CuAu-type NiPt
functional: PBEsol+DMFT
maximum dynamically screened moment of a d shell in the paramagnetic state: 0.328 μ_B
max. instantaneous d moment: 1.065 μ_B